Simulation summary

Cl_i defect in amorphous In-Ga-Zn oxide, cation ratio In:Ga:Zn = 5:1:3, Fermi level at the conduction band edge, relative to ½Cl2 by DD-PBE0 (remark: a learned potential made the glass; not checked against measurements) → standard deviation over sites of the formation energy (charge -1) 0.60 eV
α-AlF3(01-12) at its sixfold site, reaction Al* + 3 F* + 2 Hacac(g) → Al vacancy + AlF(acac)2(g) + 2 HF(g) at a top Al atom (originally bonded to 6 F), 1.92 nm² cell by RPBE//r2SCAN+rVV10 (remark: r2SCAN+rVV10 missed its lab check on which materials etch) → overall reaction energy per atom removed 2.80 eV
solid Sn3(Me)6S3, crystal of discrete molecules packed in P21/c, 8 f.u. in the primitive cell by PBE0-D4//rev-vdW-DF2 (remark: the same calculation in rev-vdW-DF2 missed its lab check on differences between like compounds; melting and decomposition are ignored; this method overstates metal-organics' vapor pressures, on average over tenfold) → log10 of the vapor pressure in Pa (25 °C) -3.0, log10 of the vapor pressure in Pa (75 °C) -0.1, log10 of the vapor pressure in Pa (125 °C) 2.0, log10 of the vapor pressure in Pa (175 °C) 3.6, sublimation temperature at a vapor pressure of 1 Torr 401 K
germanium segregated at the Mo(001)∥TiN(001) coincidence interface, Mo-site substitutional solute 1.6 Å off the interface plane, 1 solute per 0.79 nm², 8:9 surface-cell ratio, 45° in-plane rotation, TiN under -0.7% and -0.7% strain by r²SCAN (remark: not checked against measurements; an idealized interface, with no sites tried inside the TiN) → segregation energy from a substitutional site in bulk Mo (negative if bound) -1.21 eV
a-In-Ga-O (cation ratio In:Ga = 2:1), O atom (bonded to 2 In and 1 Ga at 1.86 to 2.12 Å), sample 7, generated by quenching, no defect introduced by r²SCAN (remark: such values missed their lab check; a learned potential made the glass) → quadrupole coupling C_Q of ¹⁷O 4.24 MHz, field-gradient asymmetry η 0.57
monoclinic ZrO2, selenium at the oxygen position (Se_O), charge +1, spin 1/2, on the O site with 3 Zr at a mean 2.09 Å, about C1 symmetry, nucleus: Zr with 6 O at 2.03 to 2.25 Å and 1 Se at 2.95 Å, 2.95 Å from the atom with the most spin by HSE (remark: this charge is never the stable one; the isotropic part is numerically unsure by about 3 MHz; the isotropic part lacks core polarization) → isotropic ⁹¹Zr hyperfine coupling a -5.93 MHz
2H-MoTe2 (P63/mmc) with N on 1% of the Te sites (2.6×10²⁰ cm⁻³), bulk layered crystal, periodic array of neutral dopants, at the undoped r2SCAN+rVV10 lattice, no spin-orbit coupling by TASK on r2SCAN+rVV10 geometries (remark: not checked against measurements; its carriers are neither clearly free nor bound) → shift of the conduction band edge on doping (aligned at the host's cores) 0.024 eV, spectral weight kept by the conduction band edge 88 %, share of the conduction band edge on N 0.1 %, spin splitting of the conduction band edge (minority minus majority) 0.016 eV
Ru(CH2CHCHCH2)(PhEt) adsorbed on Ru(0001), PhEt: ethylbenzene by RPBE//rev-vdW-DF2 (remark: the same calculation in rev-vdW-DF2 missed its lab check on binding energies; a bond is so stretched that an adsorbate may be little more than its pieces) → harmonic free energy of adsorption at 10 Pa (200 °C) 0.54 eV, harmonic free energy of adsorption at 10 Pa (300 °C) 0.83 eV, harmonic free energy of adsorption at 10 Pa (400 °C) 1.10 eV
Si (Fd-3m) with Ti on 0.781% of the Si sites (3.9×10²⁰ cm⁻³), periodic array of neutral dopants, at the undoped r2SCAN lattice, no spin-orbit coupling by LAK on r2SCAN geometries (remark: not checked against measurements) → mean energy of the Ti d level in the conduction band (above the valence band edge) 1.53 eV, bottom of the Ti d level in the conduction band (above the valence band edge) 1.04 eV, top of the Ti d level in the conduction band (above the valence band edge) 2.18 eV, filling of the Ti d level in the conduction band 0.0 %, share on Ti of the Ti d level in the conduction band 51 %
gas-phase dissociative ionization e⁻ + SnF(hmds) → Sn(hmds)⁺ + F + 2 e⁻, hmds: bis(trimethylsilyl)amido by PBE0-D3(BJ)//ωB97X-D3(BJ) (remark: not checked against measurements) → thermochemical threshold energy at 0 K 10.81 eV
initially bare Cu(111), then modified (added S: 6.1 per nm²), recoil ejection of S from the surface, kick along the outward normal to the S atom, which has 3 S-Cu bonds to the surface and is outermost, 0.66 nm² cell at 0 K, one trajectory after a recoil of 4.769 eV by r2SCAN molecular dynamics → force pulling the S back (at 10.08 fs) 3.48 eV/Å, force pulling the S back (at 23.26 fs) 2.64 eV/Å, force pulling the S back (at 42.09 fs) 1.24 eV/Å, force pulling the S back (at 67.07 fs) 0.59 eV/Å, force pulling the S back (at 101.04 fs) 0.26 eV/Å
Pt(MeCp)Me3 adsorbed on amorphous HfO2 with 6.7 F per nm², undissociated, 0.84 molecules/nm² by r2SCAN+rVV10 (remark: one small patch, and a learned potential made the glass; the surface is metastable, as it has a lower form) → deformation energy of the surface 0.11 eV, deformation energy of the adsorbate 0.06 eV, interaction energy of the deformed adsorbate and surface -1.35 eV, nonlocal dispersion term of the adsorption energy -0.67 eV
clean h-La2O3(0001) surface, N atom (bonded to H and 2 Si, and to La of the surface) of intact adsorbed SiMe3(NHSiMe3), adsorbate coverage of 0.83 per nm² by r2SCAN+rVV10 → bond length N-H 1.02 Å, bond length N-Si 1.76 Å, bond length N-La (to the surface) 3.14 Å, height above the adsorbate-free surface's top heavy atom 2.6 Å
gas-phase dissociative ionization e⁻ + La(NHMe)3 → La(NHMe)2⁺ (rearranged) + NHMe + 2 e⁻ by r2SCAN-D4//ωB97X-D3(BJ) (remark: not checked against measurements) → thermochemical threshold energy at 0 K 8.08 eV
AlN, layered hexagonal, buckling suppressed by constraint, cation-site dopants Mg (8.33%) and Hf (8.33%), εxx = εyy = -1% referred to the wurtzite phase's (0001) plane, one SQS realization, Al40Mg4Hf4N48 by r2SCAN+rVV10 (remark: not checked against measurements) → lattice constant a 3.139 Å, lattice constant c 4.529 Å
alpha-Bi2Te3, zirconium at the bismuth position (Zr_Bi) by r2SCAN+rVV10 with HSE06 band edges (remark: a further charge may be stable; this method missed its lab check) → highest stable charge 1 e, lowest stable charge 0.00 e